Q: What does SevenNet-0 (machine-learned potential) give for Mo3Cr4Nb2 in No. 164?
A: The elastic constant C44 is 37.88 GPa, the Poisson's ratio (Hill average) is 0.462, the longitudinal speed of sound in a polycrystal is 5.431 km/s, the transverse speed of sound in a polycrystal is 1.451 km/s and the elastic Debye temperature is 202.3 K.

Q: What does HSE06+D3(BJ) give for V4SeS3Te4 in Cm?
A: The magnetic moment is 0.4 μB/atom.